* orthorhombic PdAu [Imma]: r²SCAN formation energy -0.09 eV atom⁻¹
* Ti3ZrSi8 [Cm]: PBEsol formation energy -0.67 eV atom⁻¹
* orthorhombic ordered Mg0.4Zn0.6O [Imm2], uniaxial [100] strain of -1.5%: rigid-ion Morse (force field) strain-induced change in total energy 0.817 meV atom⁻¹, σ_uniaxial (tensile > 0) -1.500 GPa
* anatase (TiO2), ε_biax = -1% in the (100) plane: r²SCAN calculated minimum vertical band gap 2.873 eV [experiment: unstrained TiO2 (anatase, I41/amd): smallest direct gap 3.5 eV]
* cubic LaFe4P12 [Im-3]: PBE formation energy -0.64 eV atom⁻¹
* orthorhombic YZnIn [Imma]: PBEsol formation energy -0.40 eV atom⁻¹
* trigonal ordered Al0.5Ga0.5CuO2 [P-3m1]: PBEsol bulk modulus 174 GPa
* hexagonal Re3N [P-6m2], +3% equibiaxial strain in (11-20), other strain components zero: PBEsol average distance from each atom to its closest neighbor 2.326 Å, distance from nitrogen to the closest atom in its first coordination shell 2.186 Å, maximum first-shell bond length around nitrogen 2.209 Å